α-cristobalite SiO2(101) with 4.9 single silanols per nm², etch step (*O)3SiBr + HF(g) + H2O(g) → (*O)3SiF + HBr(g) + H2O(g) (HF replacing Br, with H2O as the proton's relay), 1.63 nm² cell
functional: r2SCAN+rVV10
highest occupied level of the slab (before the step, relative to vacuum): -7.97 eV
lowest unoccupied level of the slab (before the step, relative to vacuum): -1.59 eV
highest occupied level of the slab (after the step, with any gaseous product gone, relative to vacuum): -8.21 eV
lowest unoccupied level of the slab (after the step, with any gaseous product gone, relative to vacuum): -1.53 eV

(111)-oriented silicon in which every top surface atom carries one H atom, etch step (*Si)SiBr3 + HCl(g) → *SiH + SiBr3Cl(g) (HCl breaking the last Si-Si back bond), 1.15 nm² supercell
functional: r2SCAN+rVV10
remark: its k-points omit Γ, so the gap may be too wide
highest occupied level of the slab (before the step, relative to vacuum): -5.34 eV
lowest unoccupied level of the slab (before the step, relative to vacuum): -3.91 eV
highest occupied level of the slab (after the step, with any gaseous product gone, relative to vacuum): -5.05 eV